Simulation summary

Formula, Symmetry, System, Theory, Remark, Result
monoclinic ZnTa2O6, C2/m, -, DFT-HSE06, doubtful: it includes the strain energy of another functional's geometry, formation energy per atom -2.57 eV per atom
LaAgMg3In2, P-4m2, -, DFT-HSE06, -, computed bandgap 0.00 eV
monoclinic Sr6S5Se, C2/m, ε_biax = +2.25% in the (001) plane, DFT-PBEsol, -, "strain energy per atom 7.548 meV/atom; average in-plane normal stress (+ tensile, − compressive) 1.934 GPa"
V2Mn3Al, Cmmm, "+1.6% uniaxial strain along [100], other dimensions held", DFT-r2SCAN, doubtful; without LO-TO splitting, highest-frequency Γ mode without LO–TO splitting 344 cm⁻¹
monoclinic Sb2SO6, C2/c, ε_biax = -1.5% in the (010) plane, PBE0-1/3, -, computed minimum direct energy gap 5.849 eV
orthorhombic As2SiO5, Cmc2_1, -, DFT-HSE06, without LO-TO splitting, highest-frequency Γ mode without LO–TO splitting 1139 cm⁻¹
cubic K2HfRuO6, Fm-3m, -, MACE-MPA-0 (machine-learned potential), -, G_Hill 82.90 GPa; Young's modulus (Voigt–Reuss–Hill average) 210.2 GPa; single-crystal elastic constant C11 310.3 GPa; single-crystal elastic constant C12 70.99 GPa; single-crystal elastic constant C44 64.60 GPa; Poisson's ratio (Voigt–Reuss–Hill average) 0.268
Rh3P3I4Cl2, Cm, -, rVV10, -, Γ-point frequency of the computational cell's topmost phonon branch 497.6 cm⁻¹; mixing energy relative to RhPCl2 and RhPI2 in the P3m1 structure -3.242 meV/atom
PoGa2Te4, I4/m, -, TASK, doubtful, directionally averaged hole effective mass (harmonic mean) 0.488 m_e
trigonal CoAuSn2, P-3m1, -, DFT-PBEsol, -, N(E) within ~0.2 eV of EF 0.562 states/eV per atom; mean Fermi velocity ⟨vF⟩ 6.101 10⁵ m/s; G_Hill 48.04 GPa; Young's modulus (Voigt–Reuss–Hill average) 127.2 GPa; single-crystal elastic constant C11 168.6 GPa; single-crystal elastic constant C12 97.02 GPa
Zr2Co2BiSb, P-4m2, 1 + 1 superlattice, DFT-HSE06, -, computed bandgap 1.42 eV
tetragonal HfRuGa5, P4/mmm, -, DFT-HSE06, -, computed bandgap 0.00 eV